DFT results

K2SrTe (space group I4/mmm) by r²SCAN+rVV10 (remark: the magnetic order is undecided) => net magnetic moment μ 0.07 μB per atom
rhombohedral Cd4ZnTe5 (space group R3m) by r²SCAN+rVV10 => net magnetic moment μ 0.00 μB per atom
rhombohedral BiInSe2 (space group R-3m) by HSE => net magnetic moment μ 0.00 μB per atom
orthorhombic LiScSi (space group Pnma) by r²SCAN => net magnetic moment μ 0.00 μB per atom
trigonal Rb3Sc(PO4)2 (space group P-3m1) by r²SCAN => net magnetic moment μ 0.00 μB per atom
trigonal MnSnGeO6 (space group P-31c) by r²SCAN+U => net magnetic moment μ 0.00 μB per atom
tetragonal Na2BaCoO4 (space group I-42m) by r²SCAN+U => net magnetic moment μ 0.62 μB per atom
hexagonal SrNb2CN2 (space group P63/mmc) by r²SCAN => net magnetic moment μ 0.00 μB per atom